compound & space group & method & result & expt. \\
\hline
PtAg3 & Pm-3m & isotropic Eliashberg theory in PBEsol, with spin-orbit coupling & superconducting temperature by isotropic Eliashberg theory, with spin-orbit coupling 0.0 K & - \\
Au$_{2}$(SeO$_{3}$)$_{2}$(SeO$_{4}$) & Cmc2$_{1}$ & r²SCAN+rVV10 & formation energy -0.5 eV/atom & - \\
Sc$_{2}$BC$_{2}$ & I4/mmm & DFT-r2SCAN & density 3.49 g/cm³; energy above competing phases -20 meV/atom; states at Fermi level 0.34 per eV per atom & - \\
cadmoindite (CdIn$_{2}$S$_{4}$) & - & an optimally tuned hybrid with spin-orbit coupling & calculated band gap 2.6 eV & band gap = 2.3 eV (spinel) \\
HfTi$_{2}$N$_{3}$ & Immm & DFT-r2SCAN & shear modulus 180 GPa; Young's modulus 444 GPa & - \\
Na$_{2}$Pd$_{2}$Sb & C2/c & DFT-r2SCAN & magnetic moment 0.0 μB/atom & - \\
Sr$_{2}$PtCu & P2$_{1}$/m & DFT-r2SCAN & magnetic moment 0.0 μB/atom & - \\
RuLaCa2O6 & Pc, No. 7 & r²SCANh & band gap by r2SCANh 2.42 eV; excess of the least direct gap over the band gap by r2SCANh 0.15 eV & - \\